First-principles data

rev-vdW-DF2 with spin-orbit coupling predicts that a 2 QL α-In₂Se₃ film (AbBcA BaCcB from bottom to top, four-coordinate sides on the outside) (biaxial strain ε = +4%, site order: bottom to top, uppercase = anion) (remark: not checked against measurements; rough, as the gap is nearly or fully closed) has a mean on-site electrostatic potential of the top layer with respect to that of the bottom layer of 33.2 mV.
HSE06 on r2SCAN+rVV10 geometries predicts that a parallel bilayer of BN in Ab Bc stacking (at +1% biaxial strain, sites lettered from the bottom, anions in capitals) (remark: not checked against measurements) has a mean on-site electrostatic potential of the top layer with respect to that of the bottom layer of 112.0 mV.
HSE06 on r2SCAN+rVV10 geometries gives antiparallel bilayer SnSe₂ with AbC AcB stacking (biaxial strain ε = +4%, site order: bottom to top, uppercase = anion) (remark: not checked against measurements) a mean on-site electrostatic potential of the top layer with respect to that of the bottom layer of 28.5 mV.